* V_O + H near the interface of a-Al2O3 on a-SiO2, 2.6 Å into the a-Al2O3 from interface 1: TASK (remark: one site in one model; the passivant doesn't stay bonded at the defect; includes a wider rearrangement of the stack; its depth differs with its charge; the same calculation in HSE06 missed its lab check) transition level above valence band of amorphous Al2O3 (+3/+1) 1.63 eV
* arsenic on the aluminum site near the interface of Al2O3 on cation-terminated In0.5Ga0.5As(001), 5.8 Å into the amorphous Al2O3 from interface 1, the upper cation-terminated (001) face of In0.5Ga0.5As against Al2O3, at a site bonded to 5 O: HSE06 (remark: one site in one model; one charge is only metastable; includes a wider rearrangement of the stack; not converged with the cell's size; this method missed its lab check) transition level above valence band of amorphous Al2O3 (+1/0) 0.68 eV, transition level below conduction band of amorphous Al2O3 (+1/0) 4.76 eV
* interstitial C near the interface of Al2O3 on 4H-SiC(0001), 4.4 Å into the amorphous Al2O3 from interface 2, the C face, (000-1), of 4H-SiC against Al2O3, bonded to 1 Al + 2 O at charge +2, bonded to 3 Al + 1 O at charge -2: HSE06 (remark: one site in one model; a metastable level; includes a wider rearrangement of the stack; not converged with the cell's size; this method missed its lab check) transition level above valence band of amorphous Al2O3 (+1/0) 2.99 eV, transition level below conduction band of amorphous Al2O3 (+1/0) 2.45 eV
* N replacing O near the interface of an amorphous Al2O3 layer on amorphous In3GaZn2O8, 5.3 Å from interface 1 in a-Al2O3, coordinated by 4 Al: HSE06 (remark: one site in one model; this method missed its lab check) transition level above valence band of amorphous Al2O3 (0/-1) 2.10 eV, transition level below conduction band of amorphous Al2O3 (0/-1) 3.34 eV
* Ge replacing Ga near the interface of an amorphous Al2O3 layer on amorphous InGa3Zn2O8, 0.6 Å from interface 1 in a-InGa3Zn2O8, coordinated by 4 O: HSE06 (remark: one site in one model; one charge is only metastable; the glass itself may hold the carrier; this method missed its lab check) transition level above valence band of amorphous Al2O3 (0/-1) 2.61 eV, transition level below conduction band of amorphous Al2O3 (0/-1) 2.83 eV